Calculated properties

HSEsol+SOC gives the (001) cubic PtBiS surface in P2_13, No. 198 (6.3 Å slab) a calculated band gap of 0.50 eV. PBEsol+DMFT gives NaCrF6 in Fm-3m a calculated band gap of 0.00 eV.